Simulation summary

[HSE06] Sn4Hg2S3Te3 in Pm, at 1 GPa: calculated minimum vertical band gap = 1.065 eV